* HfO2 in the tetragonal P42/nmc phase with 3.12% silicon and 3.12% cerium substitution on the cation sublattice, no applied stress, one SQS realization with cell contents Hf30SiCeO64: r²SCAN+rVV10 (remark: the tetragonal cell is distorted, and is tetragonal only on average) mean Bader charge of Si 3.31 e, mean Bader charge of Hf 2.74 e, mean Bader charge of Ce 2.42 e, mean Bader charge of O -1.37 e